crystal & system & method & remark & result \\
\hline
(111) surface of TiN with a full oxygen overlayer where the next nitrogen layer would lie and hydrogen on every third oxygen atom & Cl atom (bonded to Zr; accepting an H bond from O; one of 4 alike) of intact adsorbed ZrCl4, adsorbed at an areal density of 1.08/nm² & PBEsol ΔSCF on r2SCAN+rVV10 geometries & not checked against measurements; an idealized termination & Cl 2p3/2 core-level shift (CLS) from Cl bound to Zr in gas-phase ZrCl4 after conversion to the vacuum scale by adding the adsorbate-free surface's work function -3.91 eV \\
clean (0001) surface of ruthenium & Cl atom (in Cl3MoO; bonded to Mo, and to 2 Ru of the surface; one of 2 alike) of the adsorbed product of the step MoOCl4 → MoOCl3* + Cl*, adsorbed at an areal density of 0.99/nm² & PBEsol ΔSCF on r2SCAN+rVV10 geometries & not checked against measurements; the product may have lower forms & Cl 2p3/2 core-level shift (CLS) from Cl bound to Mo in gas-phase MoOCl4 after conversion to the vacuum scale by adding the adsorbate-free surface's work function -1.87 eV \\
surface-fluorinated (-111)-oriented monoclinic HfO2 (fluorine areal density 18.3 nm⁻²) & Cl atom (bonded to Si, and to Hf of the surface) of intact adsorbed SiMe3Cl, adsorbed at an areal density of 0.76/nm² & PBEsol ΔSCF on r2SCAN+rVV10 geometries & not checked against measurements; the surface is metastable, as it has a lower form; a bond of the surface opens & ΔBE(Cl 2p3/2) relative to gas-phase (CH3)3SiCl (Cl bonded to Si) 1.34 eV \\
clean (110) surface of molybdenum & Cl atom (bonded to 3 Mo of the surface; one of 2 alike) of reacted AlCl3 (split into AlCl (on Mo) and 2 × Cl (on Mo)), adsorbed at an areal density of 0.89/nm² & RPBE ΔSCF on r2SCAN+rVV10 geometries & not checked against measurements; other products may be lower & Cl 2p3/2 core-level shift (CLS) from Cl bound to Al in gas-phase AlCl3 after conversion to the vacuum scale by adding the adsorbate-free surface's work function -2.44 eV \\